DFT results

Task: estimate the PBEsol+SOC result for a neutral Au vacancy (next to 10 Au and 2 Ca) in CaAu7 (Fm-3m) (32-atom cell, Au-rich) (remark: doubtful: it includes the strain energy of another functional's geometry).
Answer: E$_f$ 0.70 eV

Q: What does HSE06+D3 give for a 2D sheet of monoclinic CuAsF$_5$ (C2/c) (1 layer) (remark: not the ground state)?
A: The average nearest-neighbor distance is 1.830 Å, the height difference Δz between the highest and lowest atoms is 3.481 Å, the lattice constant a is 6.025 Å and the unit-cell edge length b is 7.377 Å.